Calculated properties

Calculations on Sb$_2$SiO$_5$ in Cmc2$_1$ with HSE06 yield a theoretical smallest direct gap of 4.37 eV and a theoretical band gap with SOC of 4.24 eV.